With EAM (force field), we obtain for W5Pt [Cmmm] (remark: doubtful: it relaxed to a cell whose proportions differ from the given one's by over 8%) a bulk modulus of 273 GPa.
With WC, we obtain for cubic RhAl3 [Pm-3n] (remark: doubtful: it includes the strain energy of another functional's geometry) a total-energy difference E − E_P63/mmc of 44.99 meV per atom.